Calculated properties

With collision-limit rate theory on ωB97M-V//ωB97X-D3(BJ), we obtain for the gas-phase abstraction SiH(N(CH3)2)3 + Br → Si(N(CH3)2)3 + HBr (remark: no saddle was found, and the real rate may be far lower) a log10 of an upper bound on the reaction probability per collision (100 °C, high-pressure limit) of -3.7, a log10 of an upper bound on the reaction probability per collision (200 °C, high-pressure limit) of -2.5, a log10 of an upper bound on the reaction probability per collision (300 °C, high-pressure limit) of -1.7 and a log10 of an upper bound on the reaction probability per collision (400 °C, high-pressure limit) of -1.2.
With PBEsol, we obtain for a kink in the step along [1-10] on the (110) surface of Rh [Fm-3m] (unreconstructed, from the vicinal (15 17 -3) surface with kinks 8.0 Å apart and terraces 10.1 Å wide, for the Rh atom with 6 neighbours within 3.20 Å) an outward displacement from the bulk site (normal to the vicinal surface) of -0.16 Å, a mean change in its bond lengths from the bulk of -2.9 % and a centre of its occupied d states (relative to the Fermi level) of -2.22 eV.
With HISS, we obtain for Mg on Al's site in wurtzite AlN [P63mc] (net spin 1 μB at charge 0 and 0 μB at charge -1) (remark: such values missed their lab check) a relaxation energy (charge 0, from the geometry of charge -1) of 0.84 eV, a Huang Rhys factor (charge 0, from the geometry of charge -1) of 14, an effective phonon energy (charge 0, along the 0/-1 configuration coordinate) of 55 meV, a relaxation energy (charge -1, from the geometry of charge 0) of 1.02 eV, a Huang Rhys factor (charge -1, from the geometry of charge 0) of 14 and an effective phonon energy (charge -1, along the 0/-1 configuration coordinate) of 65 meV.
Calculations on F in-diffusion at the Ru/Si-terminated CsCl-type RuSi(110) surface (1.4 × 10¹⁴ F atoms/cm², migration from the most favorable site no deeper than 2.15 Å to the most favorable one 2.15–4.3 Å deep) with rev-vdW-DF2 + harmonic transition-state theory (remark: not checked against measurements; the shallow and deep sites lie at nearly one depth; a host atom moved far off its site; metastable, as a structure with a displaced host atom lies lower; rough, as the saddle is mainly a motion of other atoms) yield a log10 of the rate constant in s⁻¹ (200 °C) of 12.4, a log10 of the rate constant in s⁻¹ (300 °C) of 12.5 and a log10 of the rate constant in s⁻¹ (400 °C) of 12.6.
Calculations on an ordered monolayer of the phosphonic acid C18H39O3P (R-PO(OH)2 → RPO3H* + ½ H2, R = octadecyl) on unfunctionalized RuAl(110) (packing density 3.19 molecules/nm², 2 per supercell) with optB88-vdW on rev-vdW-DF2 geometries (remark: not checked against measurements; r2SCAN+rVV10's magnetism here may be an artefact) yield a reaction energy per molecule (from the uncoated surface and the gas, negative if favourable) of -4.16 eV.
With HSE06 (relaxed in HSE06), we obtain for O_i in amorphous Ga₂O₃ (site hosting a peroxide (O–O) dimer at q = 0, O neighbours Ga at 1.93 and 1.95 Å, partner O neighbours Ga at 1.93 Å) (remark: a learned potential made the glass; not checked against measurements, and a related check on crystals missed; one site in one model; includes a lasting rearrangement of the glass) an effective correlation energy U of -0.69 eV.
With RPBE on r2SCAN geometries, we obtain for Mn dissolved in NbN [P6̄m2] (chemical-potential range limited by precipitation of the pure elements or by vacancies forming spontaneously, without other compounds as competing phases) (remark: the same calculation in r2SCAN missed its lab check) an equilibrium activation energy of diffusion by Nb vacancies, from its most stable site (Nb-rich) of 5.38 eV and an equilibrium activation energy of diffusion by Nb vacancies, from its most stable site (N-rich) of 3.47 eV.
With r2SCAN+rVV10, we obtain for an isolated Pb adatom on Al(111) (remark: this method missed its lab check on barriers) a hopping diffusion barrier in the easiest direction of 0.032 eV.
With a mean-field microkinetic model on r2SCAN+rVV10//rev-vdW-DF2 (worse than guessing on published processes), we obtain for thermal ALD of Ru on Ru(101̄5) using (ethylbenzene)(1,3-cyclohexadiene)Ru(0) followed by H₂ (doses: 10 Pa for 2 s then 100 Pa for 10 s, with 5 s purges, PhEt: ethylbenzene, chd: 1,3-cyclohexadiene) (remark: this model missed its lab check; every site acts as a step edge in the model; the precursor already loosens a ligand as it lands; the model has no sink for the precursor's carbon, so any that stays limits growth; self-limited growth; growth that counts as self-limited may still rise with the dose) a net Ru growth per cycle (200 °C) of 0.63 atoms/nm².
Calculations on an In atom (bonded to 6 O at 2.03 to 2.57 Å) in non-crystalline In-Ga oxide of metal composition In:Ga = 2:1 (quenched, defect-free, sample ID 8) with r2SCAN with semicore states (remark: such values missed their lab check, which had only other elements; a learned potential made the glass) yield a quadrupole coupling C_Q of ¹¹⁵In of -415 MHz.
Calculations on the band of the skeletal bend at C bonded to two C and N (mixed with the skeletal bend at CH bonded to two C; the 2nd highest in wavenumber of 3 such; one mode per cell) at the reacting site after the step OH* + aniline → NHPh* + H2O on hydroxylated monoclinic HfO2(-111), with 2.3 terminal OH and 2.3 bridging OH per nm² (1.3 nm² cell) with rev-vdW-DF2 (remark: such values missed their lab check in r2SCAN+rVV10; the product may have lower forms) yield a harmonic wavenumber of 540 cm-1.
Calculations on gaseous MgCl(NMe2) (name: chloro(dimethylamido)magnesium) with G0W0@ωB97X-D3(BJ)//ωB97X-D3(BJ) (remark: not checked against measurements) yield a binding energy of occupied level 8 (counted from the highest, with levels of like energy grouped) of 15.3 eV, a binding energy of occupied level 9 (counted from the highest, with levels of like energy grouped) of 15.8 eV, a binding energy of occupied level 10 (counted from the highest, with levels of like energy grouped) of 19.9 eV, a binding energy of occupied level 11 (counted from the highest, with levels of like energy grouped) of 22.7 eV, a binding energy of occupied level 12 (counted from the highest, with levels of like energy grouped) of 24.0 eV and a binding energy of occupied level 13 (counted from the highest, with levels of like energy grouped) of 26.9 eV.
With r²SCAN, we obtain for zirconium interstitial in amorphous Ru₇₂B₂₈ (initial guess: largest voids, structure relaxed, mean across sites) (remark: this method missed its lab check; a learned potential made the glass; some hops don't start from their lowest state; other atoms move most in some hops; single hops understate the barrier to diffusion) a barrier of the easiest single hop of 2.05 eV.
Calculations on the reaction La-O + NH3 → La-NH2 + H-O of one molecule with one La-O bond in a-La₂Hf₂O₇ (one representative 2.55 Å La–O bond, attacked La bonded to 8 O, leaving O bonded to 1 Hf and 3 La at 101°, 111° and 115° to the bond, product state) with r2SCAN+rVV10 (remark: a learned potential made the glass; other bonds change too; the attacked bond doesn't fully break) yield a distance from the attacked La to the leaving O of 2.66 Å, a distance from the attacked La to the molecule's N of 2.90 Å, a distance from the molecule's N to the transferred H of 3.86 Å and a distance from the leaving O to the transferred H of 0.97 Å.
Calculations on the etch step (*NH)2(*O)Si(OH) + HF(g) + NH3(g) → (*NH)2SiF(OH) + *OH + NH3(g) (HF breaking the Si-O back bond, with NH3 as the proton's relay) on a-Si₂N₂O (1.7 NH₂ nm⁻², 3.4 OH nm⁻², 3.4 NH nm⁻²) (fourfold-coordinated Si, initially 1.62/1.66 Å from its O neighbors and 1.70/1.73 Å from its N neighbors, 1.66 Å bond dissociates, 1.18 nm² simulation cell) with rev-vdW-DF2//r2SCAN+rVV10 (remark: not checked against measurements; its edge-sharing tetrahedra may be unusually reactive; one patch of a glass that a learned potential made; one site of one small amorphous model; the surface is metastable, as it has a lower form) yield a reaction energy (from the separated reactants to the separated products) of -0.81 eV, a reaction energy (from the separated reactants to the adsorbed products, before desorption) of -1.31 eV and a desorption energy of the gaseous product of 0.50 eV.
Calculations on zinc-doped SiGe (F-43m) with a dopant concentration of 7.3×10²⁰ atoms/cm³ (3.12% of the germanium replaced) (neutral dopants arranged periodically in an ordered alloy, cell fixed to the undoped r2SCAN cell) with r²SCAN (remark: the same calculation in HSE06 missed its lab check) yield a change from spin-orbit coupling in the optical effective mass (undoped host with as many holes in rigid bands) of 5 %.
Calculations on the reactant complex of the gas-phase protolysis Cu(P(CH3)3)(acac) + N2H4 → Cu(P(CH3)3)(NH2NH) + Hacac (singlet; Hacac: acetylacetone (enol), acac: acetylacetonate) with r2SCAN-D4//ωB97X-D3(BJ) (remark: not checked against measurements) yield an enthalpy at 298 K relative to the separated reactants of -49.7 kJ/mol.
Calculations on In_Mo defect 4.6 Å beneath the Si-terminated hexagonal MoSi₂(101̄1) surface with rev-vdW-DF2 yield a height of In above the clean surface's top atoms of -4.45 Å, a displacement of In from the lattice site of 0.11 Å, a distance from In to the nearest Si of 2.69 Å, a distance from In to the nearest Mo of 3.08 Å, a Bader charge of In of 0.43 e and a largest displacement of a host atom of 0.34 Å.
Calculations on thermal ALD of HfSi on Si-terminated HfSi(210) (axes b < c < a) from HfBr₄, then SiCl₄, then H₂ (doses: 10 Pa for 2 s then 100 Pa for 10 s then 100 Pa for 10 s, with 5 s purges) with a mean-field microkinetic model on RPBE//rev-vdW-DF2 (worse than guessing on published processes) (remark: this model missed its lab check; some by-products' volatility is assumed; no growth of HfSi; that may be false, as this functional puts deposition too far uphill) yield a net Hf growth per cycle (400 °C) of 0.00 atoms/nm² and a net Si growth per cycle (400 °C) of 0.00 atoms/nm².
With r2SCAN-D4//rev-vdW-DF2, we obtain for solid Mo(C₅H4CMe3)2H₂ (crystalline molecular solid, P1̄ symmetry, primitive-cell Z = 2) (remark: the same calculation in rev-vdW-DF2 missed its lab check on differences between like compounds) a sublimation enthalpy at 298 K of 102.1 kJ/mol.
Calculations on the ligand transfer F* + Sn(acac)2 → acac* + SnF(acac), which hands acac to a top Ga atom (originally bonded to 5 F) on amorphous GaF₃ (1.39 nm² surface cell) with HSE06-D3(BJ)//r2SCAN+rVV10 (remark: r2SCAN+rVV10 missed its lab check on barriers; a lower path may exist; a more strongly bound state lies off this path; one site of one small amorphous model) yield an overall barrier (largest rise from any state to a later one, desorption included) of 0.97 eV.
With ωB97M-V/C-PCM//B3LYP-D4, we obtain for the solution-phase reaction H₂O + Si(SiH₃)₃(NHSiH₃) → SiH₃(NH₂) + Si(OH)(SiH₃)₃ (solvent: water) (1 mol dm⁻³ in pure water, undissociated forms, no explicit solvent) (remark: checked against only a few measurements) a Gibbs energy of reaction at 25 °C of -31.4 kJ/mol.
With r2SCAN+rVV10, we obtain for the band of the C-H stretch of CH bonded to three C (5 modes per cell) at the reacting site before the step C-H* + Hf(NMe2)4 → C-Hf(NMe2)3* + HNMe2 on diamond(111) with 1 ML of H (one on each surface C atom) (cell area 0.9 nm²) a harmonic wavenumber of the band's lowest mode of 2915 cm-1 and a harmonic wavenumber of the band's highest mode of 2929 cm-1.
Calculations on a free-standing (110) film of 6 cation layers cut from rutile (P42/mnm) TiO2 (2×1 cell, bare, doped with 1 La for Ti and 1 F for O per 38 Å² cell, dopants in the outermost cation layer) with one-shot HSE06 on r2SCAN+rVV10 orbitals and geometries (remark: not checked against measurements; the k-mesh can miss a band edge) yield an ionisation energy (face near the dopants) of 5.71 eV and an ionisation energy (far face) of 8.34 eV.